{"formula": "Sn4P5N3", "sg": "R3", "xc": "SG4", "remark": "doubtful: it includes the strain energy of another functional's geometry", "alloy formation enthalpy from the Pa-3 parent compounds SnN2 and SnP2 [meV/atom]": 56.37}